Crystal  Space group  Case  Functional  Remark  Result
Pt2B  I4/mcm  on the lattice of Co2B  SevenNet-l3i5 (machine-learned potential)  -  highest zone-centre vibration of the computed cell 510.8 cm⁻¹
KZnAuSe₂  Cmme  -  PET-OMat-S+D3(BJ) (machine-learned potential)  -  highest zone-centre vibration of the computed cell 226.3 cm⁻¹
Ga₄SiGe₃O₁₄  R-3m  -  PBEsol  -  highest zone-centre vibration of the computed cell 954.7 cm⁻¹
In2Sb2TeS3Se2  Pm  -  rVV10  -  highest zone-centre vibration of the computed cell 308.3 cm⁻¹
Rb₂Ga₂Br₅Cl  P1  -  PET-OMat-S (machine-learned potential)  -  highest zone-centre vibration of the computed cell 316.6 cm⁻¹; energy of mixing from RbGaCl3 and RbGaBr3 in the C2/m structure -0.181 meV/atom
Ca₂SnSe₂S  Imm2  -  r2SCAN  -  highest zone-centre vibration of the computed cell 230.9 cm⁻¹; energy of mixing from Ca2SnS3 and Ca2SnSe3 in the Immm structure 7.601 meV/atom
NaO  P-6m2  -  r2SCAN+D3(BJ)-ATM  -  highest zone-centre vibration of the computed cell 778.9 cm⁻¹
KGaS2  C2/c  -  PBEsol  -  highest zone-centre vibration of the computed cell 383.5 cm⁻¹
PbSnTeSe  P21/m  -  r2SCAN  -  highest zone-centre vibration of the computed cell 122.5 cm⁻¹
LiAg₃O₂  Pn-3m  -  MACE-MPA-0 (machine-learned potential)  -  highest zone-centre vibration of the computed cell 311.2 cm⁻¹
vacancy-ordered double perovskite Cs₂HfBr₆  -  -  PBEsol  -  highest zone-centre vibration of the computed cell 197.9 cm⁻¹
CdSiAsN  I212121  -  PET-OMat-S (machine-learned potential)  -  highest zone-centre vibration of the computed cell 899.6 cm⁻¹
GaP  P4₂/mnm  -  PET-OMat-S+D3(BJ) (machine-learned potential)  -  highest zone-centre vibration of the computed cell 396.1 cm⁻¹
KH₂N  Cm  -  HSE06  -  highest zone-centre vibration of the computed cell 3498 cm⁻¹
In₄Bi₃Sb  P-43m  -  HSE06  -  highest zone-centre vibration of the computed cell 161.7 cm⁻¹; energy of mixing from InSb and InBi in the F-43m structure 3.768 meV/atom
K₂LaBiSe₄  P2/m  -  r2SCAN  -  highest zone-centre vibration of the computed cell 168.2 cm⁻¹
HgPb3Se4  P-43m  -  GAM  -  highest zone-centre vibration of the computed cell 125.8 cm⁻¹
Zn₄SnSiO₈  I-4  -  r2SCAN  -  highest zone-centre vibration of the computed cell 867.7 cm⁻¹
Sr₄TiSnO₈  C2/m  -  r2SCAN  -  highest zone-centre vibration of the computed cell 814.0 cm⁻¹
NaLaTe₂  R-3m  -  PBEsol  -  highest zone-centre vibration of the computed cell 153.6 cm⁻¹
InBi₂AsTa₄O₁₆  P1  -  r2SCAN  -  highest zone-centre vibration of the computed cell 912.7 cm⁻¹; energy of mixing from InBiTa2O8 and BiAsTa2O8 in the P-1 structure 9.428 meV/atom
half-Heusler ZrRhBi  -  -  r2SCAN  -  highest zone-centre vibration of the computed cell 198.3 cm⁻¹
PbCd₂Se₂S  Cm  -  r2SCAN  -  highest zone-centre vibration of the computed cell 273.5 cm⁻¹
KLaSTe  R3m  -  PBEsol  -  highest zone-centre vibration of the computed cell 208.6 cm⁻¹
rutile WO2  P42/mnm  -  PET-OMAD-S (machine-learned potential)  doubtful: the cells may differ in a second way, such as a distortion that only some of them made, so their differences needn't come from the stated change  highest zone-centre vibration of the computed cell 734.2 cm⁻¹
Bi₂TeSe₂  C2/m  -  PET-OMat-S+D3(BJ) (machine-learned potential)  -  highest zone-centre vibration of the computed cell 163.2 cm⁻¹; energy of mixing from Bi2Te3 and Bi2Se3 in the R-3m structure -9.852 meV/atom
AgBTe₂  I-42d  -  LDA  -  highest zone-centre vibration of the computed cell 526.2 cm⁻¹
RbNa₂CuS₂  I4/mmm  -  r2SCAN  -  highest zone-centre vibration of the computed cell 431.3 cm⁻¹
Mg₄Pb₂Se₅S  C2/m  -  HSE06  -  highest zone-centre vibration of the computed cell 307.6 cm⁻¹; energy of mixing from Mg2PbS3 and Mg2PbSe3 in the P-3m1 structure 3.103 meV/atom
CsRb4ICl4  Imm2  -  r2SCAN  -  highest zone-centre vibration of the computed cell 145.8 cm⁻¹; energy of mixing from CsRb4I5 and CsRb4Cl5 in the Immm structure 16.29 meV/atom
Zn₂TeCl₂  C2/m  -  r2SCAN+D3(BJ)  doubtful: the cells may differ in a second way, such as a distortion that only some of them made, so their differences needn't come from the stated change  highest zone-centre vibration of the computed cell 285.1 cm⁻¹
NaLi₃Be₂Te₂S₂  Cm  -  PBEsol  -  highest zone-centre vibration of the computed cell 580.1 cm⁻¹